[r2SCAN meta-GGA] monoclinic ZrO₂ (space group P2₁/c), Pt_{Zr} center, net spin moment: 2 μB for charge +2, 1 μB for charge +1 (remark: the same atoms are lower as another defect; one charge would lose its carrier to a band; the host also self-traps holes; from an extrapolated curve; such barriers missed their lab check, and real ones can be far lower): classical barrier to hole trapping by the defect in charge state +1, from configuration-coordinate curves = 0.18 eV, Marcus barrier height for hole trapping at the defect with charge +1 = 0.19 eV
[DFT (PBEsol)] SnS-type SnSiSSe monolayer with Si and S on top and Sn and Se on the bottom, polar initial guess, then relaxed (remark: not checked against measurements; another form is lower than the polar one): armchair lattice constant = 4.659 Å, a_zigzag = 3.675 Å, vertical centre-to-centre distance between the highest and lowest atoms = 2.71 Å, polar metal displacement (armchair direction) = 0.587 Å, out-of-plane electrostatic potential difference Δφ, vacuum above minus below = -0.960 V
[r2SCAN ΔSCF on r2SCAN+rVV10 geometries] surface-fluorinated bixbyite Y₂O₃(111) (3.1 F_br/nm²), C atom (in CHO2; bonded to H and 2 O) of reacted HCOOH (split into CHO2 (on Y) and H (on O)), adsorption density 0.52 nm⁻² (remark: not checked against measurements; other products may be lower; less sure, as electrons probably drifted into a level that the hole pulls down): C 1s core-level shift relative to C bonded to H and 2 O in gas-phase HCOOH = -2.27 eV, final-state part of the C 1s XPS binding-energy shift relative to C bonded to H and 2 O in isolated HCOOH = -2.06 eV
[RPBE] F diffusion along the bcc W Σ5[001](310) STGB (remark: the same calculation in r2SCAN missed its lab check): segregation energy referenced to the solute's lowest-energy site in bulk W (negative values favor segregation) = -2.56 eV
[r2SCAN with half a core hole] amorphous In-Ga-Zn oxide (In:Ga:Zn = 1:1:2), O atom (neighbours Ga at 1.95 Å (which has 4 O), Zn at 2.05 Å (4 O), Ga at 2.14 Å (3 O), Ga at 2.19 Å (5 O); 2.92 Å from the defect) at an O vacancy (charge 0; the missing O was bonded to 2 Ga and 1 Zn; nearest metals Ga at 1.5 Å, Ga at 1.8 Å, Ga at 3.2 Å, Zn at 3.3 Å and Zn at 3.4 Å) (remark: such values missed their lab check; a learned potential made the glass; includes a lasting rearrangement of the glass): O K-edge absorption onset shift relative to the same atom without the defect = -0.18 eV, O K-edge XANES centroid shift (same atom, with defect minus without) = -0.41 eV
[rev-vdW-DF2] the reaction Cu(P(CH3)3)(acac)* → Cu(P(CH3)3)* + acac* on Al-terminated θ-CuAl2(001) precovered with 21.9 Cu per nm², 1.83 nm² cell, acac: acetylacetonate (remark: this method missed its lab check on clean surfaces' barriers; the saddle has no imaginary mode on a rigid slab; the surface itself rearranges; counts from the reactant's rearranged layer; the layer is metastable; the clean surface's value is doubtful): change in apparent activation energy relative to the clean surface, both measured from the gas phase = 1.11 eV
[r2SCAN with semicore states] amorphous In-Zn oxide (In:Zn = 5:1), O atom (bonded to 3 In and 1 Zn at 1.91 to 2.23 Å), defect-free, quenched sample 6 (remark: such values missed their lab check; a learned potential made the glass; the sign means little, as η is near 1): nuclear quadrupole coupling constant C_Q of ¹⁷O = 0.73 MHz
[rev-vdW-DF2] the reaction cyclo[C(CCH2)CHCHCHCH]* → cyclo[C(CCH2)CCHCHCH]* + H* on Co/Si-terminated CoSi2(110) (remark: this method missed its lab check): forward activation barrier from the adsorbed reactant = 0.68 eV, ETS relative to the gas-phase reactant = -2.29 eV
[DFT (PBEsol)] diffusion of the interstitial F along the Σ5 (310)[001] symmetric tilt grain boundary in CsCl-type NiAl (remark: not checked against measurements): E_seg relative to the same defect in bulk NiAl (negative = bound) = -2.17 eV
[LAK on r2SCAN geometries] amorphous Ga-Zn-O with Ga:Zn = 2:1, Zn atom (bonded to 4 O; 2.63 Å from the defect) at an O vacancy with one H 4.1 Å away (charge -1; as H on metal; the missing O was bonded to 2 Ga and 1 Zn; the metals nearest to the vacant site are Zn at 1.3 Å, Ga at 1.4 Å, Ga at 2.5 Å, Ga at 3.3 Å and Ga at 3.7 Å) (remark: such values missed their lab check; a learned potential made the glass; metals trap two of the electrons; includes a lasting rearrangement of the glass): ⁶⁷Zn NMR quadrupolar coupling parameter C_Q = 13.6 MHz
[r2SCAN meta-GGA] amorphous Ga-Zn oxide (Ga:Zn = 5:1), Ga atom (bonded to 5 O; 3.79 Å from the defect) at interstitial H (charge -1; as a hydroxyl; nearest metals Ga at 2.4 Å, Ga at 2.5 Å, Zn at 2.8 Å, Ga at 2.9 Å and Ga at 3.0 Å) (remark: such values missed their lab check; a learned potential made the glass; metals trap two of the electrons; includes a lasting rearrangement of the glass): ⁷¹Ga quadrupole coupling C_Q (eQV_zz/h) = 18.6 MHz, asymmetry parameter η of the electric field gradient tensor = 0.77
[HSE06 on r2SCAN geometries] amorphous In-Ga-Zn oxide (In:Ga:Zn = 10:1:1), O atom (bonded to 3 In; 3.25 Å from the defect) at interstitial H (charge -1; as H on metal; nearest metals In at 1.8 Å, In at 2.6 Å, In at 2.9 Å, In at 3.0 Å and In at 3.1 Å) (remark: such values missed their lab check; a learned potential made the glass; the structure isn't a minimum in HSE06; usually not the lowest form at this charge): nuclear quadrupole coupling constant C_Q of ¹⁷O = 3.59 MHz
[PBE0-D3(BJ)//ωB97X-D3(BJ)] gas-phase abstraction Rh(EtCp)(chd) + OH → Rh(cyclo[CH2CHCHCHCHCH])(EtCp) + H2O, chd: 1,3-cyclohexadiene (remark: the same calculation in ωB97M-V missed its lab check on transition metals' reaction enthalpies): ΔH of reaction at 298 K = -143.9 kJ/mol
[ωB97M-V/SMD//B3LYP-D4] cleavage of the Si–O bond in Si(OH)F₂-OH by aqueous H₂PO₄⁻, extra explicit waters: 3, etchant: 1 M, mechanism: associative (remark: this method missed its lab check; the change with temperature is unreliable): overall free-energy barrier ΔG‡ (80 °C, largest climb from the reactants or any earlier minimum) = 38.5 kJ/mol, log10 of the pseudo-first-order Eyring rate constant per bond in s⁻¹ at 80 °C and 1 mol/L etchant = 7.2, overall free-energy barrier ΔG‡ (160 °C, largest climb from the reactants or any earlier minimum) = 53.2 kJ/mol, log10 of the pseudo-first-order Eyring rate constant per bond in s⁻¹ at 160 °C and 1 mol/L etchant = 6.5
[optB88-vdW//rev-vdW-DF2] fragmentation of surface-bound Ru(cyclo[CCHCHCHCH]) into Ru and cyclo[CCHCHCHCH] adsorbates on the (110) face of RuAl (Al/Ru-terminated) (remark: the same calculation in rev-vdW-DF2 missed its lab check; an adsorbate's ring lies on the surface, and has nearly left its metal; no saddle, and the path may rise further): peak energy of the proposed reaction pathway with respect to the adsorbed reactant = 1.63 eV
[r2SCAN on r2SCAN+rVV10 geometries] amorphous SiBCN with 8% H (modelled as Si28B24N54C8H10), reaction Si-N + HBr → Si-Br + H-N of one molecule with one Si-N bond, lowest found in a search over such bonds (remark: barely checked against measurements; the glass is a bond-switching model; this glass's gap and easiest reactions may be those of defects; probably about 0.2 eV too low, to judge by coupled cluster on molecules; the molecule may have easier ways to react; may be too high, as the bonds picked for it gave no value; the attacked bond doesn't fully break): reaction barrier measured from the free molecule and the empty glass = 7.22 eV
[PW6B95-D3(BJ)//ωB97X-D3(BJ)] the gas-phase protolysis Pt(CH3)3Cp + CH3C(O)OH → Pt(CH3C(O)O)(CH3)2Cp + CH4 (remark: the same calculation in ωB97M-V missed its lab check on transition metals' reaction enthalpies): ΔH of reaction at 298 K = -22.4 kJ/mol
[binary-encounter-Bethe (BEB) theory on G0W0 levels//ωB97X-D3(BJ)] gaseous Mg(NHMe)2, name: bis(methylamido)magnesium (remark: not checked against measurements): total electron-impact ionization cross section Q_ion(10 eV) = 0.703 Å², total electron-impact ionization cross section Q_ion(12 eV) = 1.56 Å², total electron-impact ionization cross section Q_ion(15 eV) = 3.27 Å², total electron-impact ionization cross section Q_ion(20 eV) = 6.65 Å², total electron-impact ionization cross section Q_ion(30 eV) = 11.2 Å², total electron-impact ionization cross section Q_ion(50 eV) = 14.6 Å²
[r2SCAN meta-GGA] cubic InP (space group F4̄3m), V_{P}-Hᵢ associate, charge +2, C3v symmetry, local vibrational mode: the highest of 2, mainly a stretch of In-H: deuterium isotopic shift Δν in the harmonic approximation (D substituted for the defect H) = -392.7 cm⁻¹, harmonic H/D frequency ratio with the defect's H replaced by D = 1.408
[rev-vdW-DF2] the reaction Rh(MeCp)(chd)* → Rh(MeCp)* + chd* on Rh(211) precovered with 1.7 (MeCp) per nm², 1.78 nm² cell, chd: 1,3-cyclohexadiene (remark: this method missed its lab check on clean surfaces' barriers; the layer has a lower arrangement that the search missed; DFT didn't follow the whole path): ETS relative to the gas-phase reactant = -1.06 eV
[r2SCAN meta-GGA] amorphous In-Ga-Zn oxide (In:Ga:Zn = 2:1:3), In atom (with a share of the trapped electrons; neighbours O at 2.05, 2.15, 2.39 and 2.60 Å; nearest metal Zn at 2.55 Å; 3.89 Å from the defect) at an O vacancy holding one H (charge -1; as H on metal; the missing O was bonded to 3 In and 1 Zn; nearest metals In at 2.0 Å, Zn at 2.4 Å, In at 2.4 Å, In at 2.5 Å and Zn at 2.9 Å) (remark: such values missed their lab check, which had only other elements; a learned potential made the glass; metals trap two of the electrons, and in HSE06 such forms are almost never as stable as charge +1; includes a lasting rearrangement of the glass; the sign means little, as η is near 1): ¹¹⁵In quadrupolar coupling constant C_Q = -424 MHz, asymmetry parameter η of the electric field gradient tensor = 0.96
[ωB97M-V/C-PCM//B3LYP-D4] F⁻-induced Mo–O bond scission in the MoO₃ model cluster MoO₂(OH)-OMoO₂OH in water, 4 additional explicit water molecules, 1 M etchant, pathway in which the metal first binds the incoming group (remark: this method missed its lab check; the change with temperature is unreliable; the metal has fewer neighbors than in many solids, so may react far more easily than its film; the metal may hold too few waters; ωB97M-V's barriers on metals are below measured ones; forms with a further bridge, which can be much lower, were left out): log10 of the pseudo-first-order Eyring rate constant per bond in s⁻¹ at 80 °C and 1 mol/L etchant = 5.6
[HISS] monoclinic HfO2 (space group P21/c), Ba on Hf's site next to a vacancy of O, on the O site with 3 Hf neighbours at a mean 2.08 Å, net spin 1 μB at charge -1 and 0 μB at charge -2 (remark: such values missed their lab check): relaxation energy in charge state -1, from the equilibrium geometry of charge state -2 = 1.03 eV, Huang–Rhys factor on the q = -1 potential energy surface, starting from the q = -2 structure = 32, effective vibrational energy ħΩ of the charge -1 state along the -1/-2 configuration coordinate = 26 meV, relaxation energy in charge state -2, from the equilibrium geometry of charge state -1 = 0.95 eV, Huang–Rhys factor on the q = -2 potential energy surface, starting from the q = -1 structure = 30, effective vibrational energy ħΩ of the charge -2 state along the -1/-2 configuration coordinate = 25 meV
[TASK] O vacancy near the interface of SiO₂ with the polar basal-plane faces of 4H-SiC, model 3, 5.2 Å from the C-face 4H-SiC (0001̄) interface (interface 2) into the amorphous SiO₂, bonded to 2 Si (remark: one site in one model; shallow levels aren't counted): stable charge state q at EF = EV (4H-SiC) = 2 e, stable charge q for a Fermi energy at the 4H-SiC conduction-band edge = 0.00 e
[r2SCAN meta-GGA] wurtzite GaN (space group P6₃mc), S_{N}-Zn_{Ga} associate, net charge 0 e: Q_N (Bader, single atom at r = 2.4 Å from the defect centre) = -1.60 e, average partial charge from Bader analysis of 2 nitrogen atoms 2.5 Å away from the defect center = -1.60 e, average partial charge from Bader analysis of 3 gallium atoms 2.8 Å away from the defect center = 1.55 e, average partial charge from Bader analysis of 4 gallium atoms 3.3 Å away from the defect center = 1.62 e, average partial charge from Bader analysis of 2 gallium atoms 3.7 Å away from the defect center = 1.62 e, average partial charge from Bader analysis of 2 gallium atoms 3.9 Å away from the defect center = 1.61 e
[a mean-field microkinetic model on rev-vdW-DF2 (worse than guessing on published processes)] thermal atomic layer deposition of iridium on Ir(100) from Ir(hfac)(CO)₂ followed by O₂ and then H₂, doses: 10 Pa for 2 s then 100 Pa for 10 s then 100 Pa for 10 s, with 5 s purges, hfac: hexafluoroacetylacetonate (remark: this model missed its lab check; the model has no sink for the precursor's carbon, so any that stays limits growth; no sign that the precursor is stable; the precursor may go on decomposing, so the real window may end far lower; near this end, the outcome rests on a by-product's vapour pressure, which is very unsure; near this end, etching may be this functional's error): upper bound of the ALD temperature window, 50–400 °C scan = 375 °C
[r2SCAN+rVV10] perovskite BaZrO₃ with 4 Zr replaced by Sn in a supercell of 8 formula units, single SQS, zero stress, space group P42/mmc (remark: not checked against measurements): effective coordination number (ECoN) of Zr = 6, max. Zr displacement from ideal site = 0.00 Å, average Sn bond length = 2.069 Å, min. Sn bond length = 2.058 Å, effective coordination number (ECoN) of Sn = 6, max. Sn displacement from ideal site = 0.00 Å
[r2SCAN with semicore states] amorphous In-Zn-O with In:Zn = 1:2, O atom (bonded to 1 In and 3 Zn at 1.94 to 2.14 Å), sample 5, generated by quenching, no defect introduced (remark: such values missed their lab check; a learned potential made the glass): nuclear quadrupole coupling constant C_Q of ¹⁷O = -1.25 MHz
[harmonic transition-state theory on RPBE//rev-vdW-DF2] the reaction ScCp3* → ScCp2* + (Cp)* on Al/Sc-terminated Al3Sc(111) precovered with 10.3 Sc per nm², 2.03 nm² cell (remark: the program warned about an electronic state; only an estimate, as no saddle converged; may be too fast, as any rise to the separated fragments isn't counted): log10 of the reaction probability per gas-surface collision at 300 °C = 0.0
[HSE06 on r2SCAN geometries] Si(110), with one H on each top Si atom, then modified (added HCl: 4.8 per nm²), recoil ejection of H from the surface, kick along the outward normal to the H atom, which has 1 H-Si bond to the surface and lies 0.81 Å below the highest atom, 1.25 nm² cell at 0 K (remark: the same calculation in r2SCAN missed its lab check on differences between elements' cohesive energies): neutral H removal energy at frozen geometry = 3.78 eV
[LAK on r2SCAN geometries] amorphous Ga-Zn-O with Ga:Zn = 1:1, O atom (neighbours Zn at 1.98 Å (which has 4 O), Zn at 1.98 Å (4 O), Zn at 2.01 Å (4 O), Zn at 2.03 Å (4 O); 2.69 Å from the defect) at an O vacancy (charge +2; the missing O was bonded to 1 Ga and 2 Zn; nearest metals Zn at 1.9 Å, Ga at 2.4 Å, Zn at 2.4 Å, Ga at 2.7 Å and Zn at 2.8 Å) (remark: such values missed their lab check; a learned potential made the glass): nuclear quadrupole coupling constant C_Q of ¹⁷O = -2.17 MHz, asymmetry parameter η of the electric field gradient tensor = 0.72
[r2SCAN meta-GGA] α-Al₂O₃, F_{O}-Zr_{Al} associate, net charge -2 e: average partial charge from Bader analysis of 2 oxygen atoms 2.7 Å away from the defect center = -1.67 e, Q_Al (Bader, single atom at r = 2.7 Å from the defect centre) = 2.52 e, q_Bader(O) at 3.1 Å from the defect centre (mean of 2 atoms, lower-valued of 2 distinct sets there) = -1.69 e, net Bader charge of one oxygen atom located 3.1 Å from the center of the defect, for the higher-valued of 2 kinds of site there = -1.60 e, Q_O (Bader, single atom at r = 3.2 Å from the defect centre) = -1.70 e, Q_O (Bader, single atom at r = 3.4 Å from the defect centre) = -1.64 e